Formula	Symmetry	System	Functional	Remark	Result
CaPbSnSrTe<sub>4</sub>	No. 10	-	PET-MAD-S 1.6 (machine-learned potential)	-	arithmetic mean of the Voigt and Reuss shear moduli 23.48 GPa; VRH Young's modulus 58.46 GPa; Poisson's ratio (Voigt–Reuss–Hill average) 0.245; polycrystalline longitudinal sound velocity 3.459 km/s; polycrystalline shear wave velocity 2.011 km/s; Debye temperature Θ<sub>D</sub> from the average sound velocity 204.1 K
C<sub>3</sub>H<sub>6</sub>N<sub>8</sub>	No. 2	-1% equibiaxial strain in (001)	r2SCAN+D3(BJ)	-	maximum first-shell bond length around carbon 1.386 Å; strain perpendicular to the (001) plane 0.597 %
Cd<sub>4</sub>MgTe<sub>7</sub>Zn<sub>2</sub>	No. 44	-	r2SCAN	-	mean atomic volume 33.0 Å3/atom
TiAg	Pm-3m	-	rev-vdW-DF2	-	compression modulus 117 GPa
Al<sub>2</sub>BInSb<sub>4</sub>	No. 115	-	PET-OMat-S (machine-learned potential)	-	compression modulus 52 GPa
AuCuV<sub>10</sub>	No. 12	sheared by +1.5% between the [010] and [100] axes	WC	-	mean density of states in a window of roughly ±0.4 eV centred on E<sub>F</sub> 1.095 states/eV per atom
CsO<sub>8</sub>ScSe<sub>2</sub>	No. 164	-	MS2	-	mean atomic volume 19.1 Å3/atom
C<sub>20</sub>H<sub>10</sub>Br<sub>8</sub>O<sub>4</sub>	No. 2	-	DD-PBE0	-	calculated E<sub>g</sub>^dir 4.096 eV
cubic Hf<sub>3</sub>N<sub>4</sub>	-	+1.5% equibiaxial strain in (110)	PET-MAD-S 1.6 (machine-learned potential)	-	elastic strain energy 4.948 meV per atom; average in-plane stress (σ<sub>xx</sub> + σ<sub>yy</sub>)/2 (tensile > 0) 4.765 GPa
FeNi<sub>3</sub>Y<sub>4</sub>	No. 139	-	r2SCAN	-	theoretical density 6.448 g/cm3; average nearest-neighbor distance 2.890 Å; cell parameter a 4.743 Å; unit cell dimension c 26.90 Å; average nearest-neighbor distance at the 8-coordinate Fe site 2.903 Å
FePdSb	No. 129	90° spin spiral	PBEsol	-	magnetic moment per atom 0.00 μB per atom
Ag<sub>2</sub>CoSn<sub>4</sub>	No. 12	-	PET-OMat-S (machine-learned potential)	without LO-TO splitting	ω<sub>max</sub>(Γ) 225 cm^-1
Si<sub>4</sub>TaTiV<sub>2</sub>	No. 25	-	r2SCAN	-	formation enthalpy -0.34 eV atom⁻¹
DyCu2Pb2	I4/mmm	-	r2SCAN	-	magnetic moment per atom 0.94 μB per atom
YIn2Ga2P5	Immm	-	PBEsol	-	mean atomic volume 19.3 Å3/atom
C<sub>2</sub>P<sub>2</sub>Sc<sub>3</sub>V	No. 164	-	PET-MAD-S 1.6 (machine-learned potential)	-	compression modulus 140 GPa
Pb2CdSnTe4	R3m	-1.5% uniaxial strain along [0001]	HSE06	doubtful: the cell may not be fully relaxed	average nearest-neighbor distance 3.151 Å; distance from cadmium to the closest atom in its first coordination shell 3.059 Å; maximum first-shell bond length around cadmium 3.097 Å
BV<sub>2</sub>	No. 140	20 GPa	OFR2	-	calculated band gap 0.00 eV
Ag<sub>2</sub>Se<sub>3</sub>Si	No. 9	-	TASK	doubtful	directionally averaged hole effective mass (harmonic mean) 1.193 m0
Pt<sub>5</sub>RuZn<sub>4</sub>	No. 123	-	PBEsol	-	mean atomic volume 14.2 Å3/atom
PtTa	No. 51	-	r2SCAN	-	compression modulus 264 GPa
Cd<sub>3</sub>Hf<sub>4</sub>MgN<sub>8</sub>	No. 5	-	r2SCAN	-	calculated E<sub>g</sub>^dir 2.354 eV
MoS<sub>4</sub>Sr	No. 141	-	TASK	-	calculated E<sub>g</sub>^dir 1.750 eV
BiO<sub>6</sub>Sr<sub>2</sub>Zr	No. 14	-	r2SCAN	-	formation enthalpy -2.78 eV atom⁻¹